Simulation summary

Within r2SCAN+rVV10, a (0 0 1) slab of monoclinic LaBiIn2Se4 (lanthanum bismuth indium selenide) (space group P2/m) (outermost layer half a plane of In, subsurface 2 Se) is found to have a surface energy per unit area of 0.23 J m-2.

A (1 2 3) slab of triclinic Na4Ge2Se5 (space group P-1) (outermost layer 0.5 Se (out of Na4Se5), subsurface Ge, Na4Se4.5 (out of Na4Se5) and Ge) was studied in r2SCAN+rVV10, where its surface energy per unit area equals 0.47 J m-2.

A (2 1 0) slab of orthorhombic K2Te3 (dipotassium tritelluride) (space group Pnma) (outermost layer KTe, subsurface Te) was studied in r2SCAN+rVV10, where its surface energy per unit area equals 0.28 J m-2.

A (1 0 -1) slab of stoiberite (Cu5V2O10) (outermost layer O, subsurface O, O, Cu, CuO and O) was studied in DFT-r2SCAN, where its surface energy per unit area equals 0.93 J m-2.

Within DFT-r2SCAN, a (1 1 0) slab of orthorhombic Li2CdSiO4 (space group Pmn2_1) (outermost layer Cd, subsurface O) is found to have a surface energy per unit area of 0.84 J m-2.

The (2-21) surface of Na4MoO2N2 (space group P-1) (ending in Na (out of Na4MoO2) over N, Na3MoO2 (out of Na4MoO2) and N) was studied in DFT-r2SCAN, where its surface energy per unit area equals 0.77 J m-2.

A (1 1 0) slab of orthorhombic Rb2NaCoF6 (rubidium sodium cobalt fluoride) (space group Immm) (outermost layer half a plane of Rb, subsurface F) was studied in r2SCAN+U, where its surface energy per unit area equals 0.49 J m-2.

Within DFT-r2SCAN, a (0 0 1) slab of tetragonal LuCu2Si2 (lutetium copper silicide) (space group I4/mmm) (outermost layer half a plane of Lu, subsurface Si) is found to have a surface energy per unit area of 1.97 J m-2.

Within DFT-r2SCAN, a (1 0 0) slab of cubic ZrCu4Ag intermetallic (space group F-43m) (outermost layer half a plane of Ag, subsurface 2 Cu) is found to have a surface energy per unit area of 1.76 J m-2.

Within DFT-r2SCAN, a (1 0 0) slab of orthorhombic Sc3RhC4 (scandium rhodium carbide) (space group Immm) (outermost layer Sc3RhC4, subsurface Sc3RhC4) is found to have a surface energy per unit area of 2.20 J m-2.

Within DFT-r2SCAN, a (1 0 0) slab of triclinic La2W2O9 (outermost layer O, subsurface La) is found to have a surface energy per unit area of 0.62 J m-2.

Within DFT-r2SCAN, a (1 0 0) slab of tetracalcium phosphate (Ca4O(PO4)2) (outermost layer Ca (out of CaO), subsurface Ca, O (out of CaO), 2 O and O) is found to have a surface energy per unit area of 0.91 J m-2.

The (011) surface of BiIn2S4 (space group Imma) (ending in half a plane of Bi over In) was studied in r2SCAN+rVV10, where its surface energy per unit area equals 0.29 J m-2.

Within DFT-r2SCAN, a (1 1 2) slab of orthorhombic Y2Rh2In intermetallic (space group Immm) (outermost layer Rh, subsurface Y) is found to have a surface energy per unit area of 1.17 J m-2.

The (212) surface of Li6Nb2O7 (space group P-1) (ending in Li over LiNbO) was studied in DFT-r2SCAN, where its surface energy per unit area equals 0.87 J m-2.

The (010) surface of CaPtGe2 (space group Cmcm) (ending in half a plane of Ca over Ge) was studied in DFT-r2SCAN, where its surface energy per unit area equals 1.00 J m-2.

Within DFT-r2SCAN, a (0 0 1) slab of tetragonal Ba2IrO4 (barium iridium oxide) (space group I4_1/acd) (outermost layer O, subsurface Ba) is found to have a surface energy per unit area of 0.43 J m-2.

Within DFT-r2SCAN, a (1 1 0) slab of cubic Cr3GaC (chromium gallium carbide) (space group Pm-3m) (outermost layer half a plane of Cr, subsurface CrGaC) is found to have a surface energy per unit area of 2.10 J m-2.

Within DFT-r2SCAN, a (0 1 0) slab of triclinic Ga7AlO12 (gallium aluminum oxide) (space group P-1) (outermost layer O, subsurface Ga, O, Ga, 2 O, Ga, O, Ga, O, O and Al) is found to have a surface energy per unit area of 1.66 J m-2.

Within DFT-r2SCAN, the (100) surface of La2CuSbS5 (space group Ima2) (ending in half a plane of LaSbS over 2 S) is found to have a surface energy per unit area of 0.71 J m-2.

A (0 0 1) slab of tetragonal Ta4FeP (tantalum iron phosphide) (space group P4/mcc) (outermost layer half a plane of FeP, subsurface 4 Ta) was studied in DFT-r2SCAN, where its surface energy per unit area equals 2.48 J m-2.

A (10-11) slab of trigonal Sc10Ge6C (space group P-31m) (outermost layer Sc, subsurface Ge) was studied in DFT-r2SCAN, where its surface energy per unit area equals 1.47 J m-2.

Within DFT-r2SCAN, a (0 0 1) slab of orthorhombic Ti5Ge4 (titanium germanide) (space group Pnma) (outermost layer 2 Ti, subsurface 2 Ti and Ge) is found to have a surface energy per unit area of 2.04 J m-2.

Within DFT-r2SCAN, a (10-11) slab of trigonal Nb10Si7 (niobium silicide) (space group P-31m) (outermost layer Nb, subsurface Si) is found to have a surface energy per unit area of 2.21 J m-2.

A (0 0 1) slab of triclinic Er6CoBr10 (erbium cobalt bromide) (space group P-1) (outermost layer Br, subsurface Br and Br) was studied in r2SCAN+rVV10, where its surface energy per unit area equals 0.21 J m-2.

A (01-12) slab of NZP-type BaZr4(PO4)6 (outermost layer P, subsurface O) was studied in DFT-r2SCAN, where its surface energy per unit area equals 1.55 J m-2.

Within DFT-r2SCAN, a (0 1 0) slab of monoclinic BaMoO4 (barium molybdate(VI)) (space group C2/m) (outermost layer 2 O (out of MoO2), subsurface Mo (out of MoO2) and Ba) is found to have a surface energy per unit area of 0.34 J m-2.

Within r2SCAN+rVV10, a (11-20) slab of CuPt-ordered InGaAs2 (space group R3m) (outermost layer InGaAs2, subsurface InGaAs2) is found to have a surface energy per unit area of 0.69 J m-2.

The (100) surface of U2Ir2Sn (space group P4/mbm) (ending in half a plane of Sn over Ir) was studied in DFT-r2SCAN, where its surface energy per unit area equals 1.42 J m-2.

Within r2SCAN+rVV10, a (0 1 0) slab of orthorhombic Sb3AsS6 (space group Pmc2_1) (outermost layer S, subsurface Sb, S, S and Sb) is found to have a surface energy per unit area of 0.36 J m-2.

A (1 1 0) slab of monoclinic Ti5TaO12 (titanium tantalum oxide) (space group C2/m) (outermost layer O, subsurface O and 2 Ti) was studied in DFT-r2SCAN, where its surface energy per unit area equals 1.29 J m-2.

A (0 0 1) slab of tetragonal Ba2SrIn2O6 (barium strontium indium oxide) (space group I4/mmm) (outermost layer O, subsurface Ba) was studied in DFT-r2SCAN, where its surface energy per unit area equals 0.66 J m-2.